gas-phase reaction Pt(PF3)3 → Pt(PF3)2 + PF3
functional: PBE0-D3(BJ)
r(Pt-P), leaving ligand, reactant geometry: 2.209 Å
total WMBO to the leaving ligand: 0.63
relaxed force constant of the breaking bond: 213 N/m
Bader charge of the leaving ligand in the reactant: 0.11 e
unrelaxed electronic dissociation energy: 189 kJ mol⁻¹